First-principles data

Formula, Symmetry, System, Functional, Substitution energy [eV]
ordered Mg0.125Cd0.75Zn0.125Se, "P-42m, #111", "Te replacing Se (next to 3 Cd and 1 Mg), 1/16 substitution", r2SCAN, 0.62